Computed values

Q: What does rVV10 give for CuAg7S4 in Cm (remark: doubtful: the cell and its end members may not have kept one structure)?
A: The energy of mixing from Cu2S and Ag2S in the C2/m structure is -14.48 meV/atom.